## tetragonal Mo$_2$PtTi$_3$ (P4/mmm, tetragonal), at 6 GPa
PBEsol results
density of states within about 0.2 eV of the Fermi level: 0.958 states/eV per atom

## Hf3NbN4 (Pmmm)
r2SCAN results
density of states within about 0.2 eV of the Fermi level: 0.314 states/eV per atom

## trigonal InNi$_2$PdSb (P3m1, trigonal)
mBEEF results
density of states within about 0.2 eV of the Fermi level: 0.495 states/eV per atom

## trigonal PtSSnTe$_3$ (P3m1, trigonal), +1% uniaxial strain along [11-20], other dimensions held
rev-vdW-DF2 results
density of states within about 0.2 eV of the Fermi level: 0.499 states/eV per atom
energy relative to the unstrained cell: 0.838 meV/atom
uniaxial stress, positive in tension: 0.983 GPa

## tetragonal AuMg$_2$Sn (P4/mmm, tetragonal)
r2SCAN+SOC results
remark: doubtful
density of states within about 0.2 eV of the Fermi level: 0.286 states/eV per atom

## NbMo3 (Immm), at 8 GPa
PBEsol results
density of states within about 0.2 eV of the Fermi level: 0.498 states/eV per atom
mean Fermi velocity: 7.634 10⁵ m/s

## trigonal Se$_6$SnTaTi (P3m1, trigonal)
optB88-vdW results
density of states within about 0.2 eV of the Fermi level: 0.344 states/eV per atom

## Hf4Nb3 (I4/mmm)
r2SCAN+SOC results
density of states within about 0.2 eV of the Fermi level: 1.566 states/eV per atom